Calculated properties

LAK run on V_N in a monoclinic-ZrO₂(010) stack between TiN(001) electrodes, electrode termination layer at interface 1, number of Ti neighbours = 5, sheet density 9.2×10¹³/cm² (remark: one site in one model; not checked against measurements) finished: E_f(E_F,electrode) relative to molecular N₂ = 2.89 eV
GGA-PBEsol run on O on N's site in a stack of orthorhombic Hf0.5Zr0.5O2 between TiN(111) electrodes with 5.6 more O per nm², 3.5 angstrom beneath interface no. 1 within the electrode, bonding partners 6 Ti, 6.3×10¹³ per square centimetre (remark: one site in one model; not checked against measurements) finished: defect formation energy at the electrode Fermi level, referenced to O₂ and N₂ molecules = -1.78 eV